Simulation summary

tetragonal Ta-Rh-Al compound TaRh2Al (100) surface (#139), 10.1-Å-thick slab / DFT (LDA) / density of states within about 0.2 eV of the Fermi level: 0.644 states/eV per atom
Sr3HfGe2O9 (P-3m1), Ga substituting for Ge, 1 in 6 / r2SCAN+D3(BJ)-ATM (remark: doubtful) / net spin moment of the cell: 1 μB
rhombohedral rubidium scandium sulfide RbScS2 (11-20) surface (#166), 7.6-Å-thick slab / HISS / ionization potential: 5.39 eV
orthorhombic Mg-Rh-Ga compound Mg3RhGa2 (010) surface (#71), 8.8-Å-thick slab / HISS / work function: 4.22 eV
VSb2Se4 (C2/m), neutral V vacancy (site 2 of 2), 28-atom cell / r2SCAN+rVV10 / net spin moment of the cell: 7.011 μB / largest spin moment on one atom: 2.499 μB
SrAu2SnS4 (I222) / DFT-PBEsol / bulk modulus: 30 GPa
tetragonal Sc-V-Au compound ScVAu4 (#123), neutral Au-on-Sc antisite, 24-atom supercell, referenced to the pure elements / DFT (r2SCAN) / formation energy: 3.01 eV
M-type TaGdO4 (010) surface (#15), 11.0-Å-thick slab / DFT-PBEsol / ionization potential: 7.02 eV
hexagonal uranium cobalt boride UCo4B (#191), S atom occupying a B lattice site, S doping level: 25% / DFT-PBEsol (remark: doubtful) / lattice constant a: 4.825 Å / lattice constant c: 6.949 Å / mean distance from the doped site to its 6 nearest neighbours: 2.128 Å / change in volume per atom: 2.536 %
monoclinic niobium iron telluride NbFe2Te3 (#11), two-dimensional (2D) nanosheet, thickness 1 layer / r2SCAN+rVV10 / work function: 4.58 eV
Zr2CoSi (Pmc21), (010) surface, 15.9 Å film / MS-PBEl / density of states within about 0.2 eV of the Fermi level: 1.026 states/eV per atom
TiMnCoGe (F-43m), (110) surface, 6.1 Å film / SevenNet-0 (machine-learned potential) / surface energy: 1.45 J/m²
tetragonal tin sulfide SnS2 (#141), Lu atom occupying a Sn lattice site, 1 out of 8 / DFT (r2SCAN) / substitution energy: -2.79 eV
rhombohedral Cs4La4Se3STe4 (#160) / hybrid DFT (HSE06) / energy of mixing from LaCsSeTe and LaCsSTe in the R3m structure: 0.893 meV/atom
RbLiSe (P4/nmm), (100) surface, 20.5 Å film / vdW-DF-C09 / electron affinity: 1.51 eV
tetragonal La-In compound LaIn6 (#125) / DFT-PBEsol / formation energy: -0.28 eV per atom
gamma-Ti3O5 / hybrid DFT (HSE06) / density of states within about 0.4 eV of the Fermi level: 0.275 states/eV per atom
monoclinic FeCaGe2O6 (#15) / BLYP / net magnetic moment: 0.40 μB per atom
TaWS4 (P-6m2), Cr substituting for W, 1 in 4 / r2SCAN+D3(BJ) / lattice constant a: 3.235 Å / lattice constant c: 12.25 Å / mean distance from the doped site to its 6 nearest neighbours: 2.352 Å / change in volume per atom: -0.951 %
tetragonal Ag-Cu-Zn compound AgCu3Zn4 (#123), Ga atom occupying a Cu lattice site (site 3 of 3), 1 out of 12 / DFT-PBEsol / substitution energy: 0.29 eV
orthorhombic Li-Sr-Bi compound LiSrBi (#62), Na atom occupying a Sr lattice site, 1 out of 8 / DFT (r2SCAN) / substitution energy: 1.64 eV
Y2C, (10-11) film, about 9 Å thick, with Lu for the outermost Y / DFT (r2SCAN) / density of states within about 0.2 eV of the Fermi level: 0.919 states/eV per atom
zircon VScO4, Pt atom occupying a Sc lattice site, 1 out of 6 / DFT (r2SCAN) / substitution energy: 11.03 eV
hexagonal yttrium palladium gold boride YPd3AuB (#191), Lu atom occupying an Y lattice site (18-fold site), 1 out of 6 / DFT-PBEsol / substitution energy: 0.19 eV
tetragonal Mg-La-Zn-In compound MgLaZnIn2 (100) surface (#119), 9.0-Å-thick slab / DFT-PBEsol / calculated band gap: 0.00 eV
monoclinic lead titanium oxide Pb3TiO5 (#4), Ag atom occupying a Pb lattice site (site 2 of 3), Ag doping level: 8.33% / DFT (r2SCAN) / net spin moment of the cell: 1 μB / largest spin moment on one atom: 0.428 μB
monoclinic hafnium tantalum niobium carbide Hf2Ta3Nb3C8 (#12), Mn atom occupying a Hf lattice site, 1 out of 4 / DFT-PBEsol / density of states within about 0.4 eV of the Fermi level: 0.370 states/eV per atom / spin polarisation near the Fermi level: 4.17 % / net spin moment of the cell: 1.704 μB / largest spin moment on one atom: 1.984 μB
orthorhombic Au-Ag-Sn compound Au5Ag6Sn (001) surface (#71), 12.3-Å-thick slab / hybrid DFT (HSE06) / calculated band gap: 0.00 eV
YAg2Al (Fm-3m), Au substituting for Ag, 1 in 32 / DFT-PBEsol / substitution energy: -0.81 eV
monoclinic Nb2AsP (#7), neutral F interstitial, 32-atom host supercell / DFT-PBEsol / calculated gap between filled and empty levels: 0.000 eV
tetragonal Ti-Nb-Ga compound Ti4NbGa3 (100) surface (#140), 10.1-Å-thick slab / r2SCAN+D3(BJ)-ATM (remark: doubtful: it includes the strain energy of another functional's geometry) / surface energy: 2.37 J/m²
monoclinic Sr-Ca-Cu compound SrCa2Cu9 (#12), Ag atom occupying a Cu lattice site (site 2 of 3), 1 out of 27 / MS1 / density of states within about 0.4 eV of the Fermi level: 0.412 states/eV per atom